Task: estimate the r²SCAN result for the B2 NiGa(211) surface (Pm-3m) (no spin).
Answer: electron work function 4.74 eV

Task: estimate the r²SCAN result for the tetragonal AcZnSi(110) surface (I4_1md).
Answer: electron work function 3.17 eV